Calculated properties

Cu3Hg4Pt in Pmmm was studied in HSE, where its density of states within about 0.4 eV of the Fermi energy equals 0.248 states/eV per atom.
Within SOGGA, a (10-10)-oriented slab of Sn3NiPt2La3 (about 13 Å thick (on the ordered crystal's own axes), with Y for the outermost La) is found to have a work function of 3.42 eV.